Within DFT-PBEsol, calcium metaborate-I is found to have a bulk elastic modulus of 79 GPa.
Within DFT-r2SCAN, Lu2Co3O7 (Pnnm) is found to have a calculated band gap of 0.00 eV.
YB3C3 (Pm-3n) was studied in DFT-r2SCAN, where its calculated band gap equals 0.36 eV.
Within DFT-HSE06, KGdO2 (R-3m) is found to have a formation energy of -2.73 eV atom⁻¹.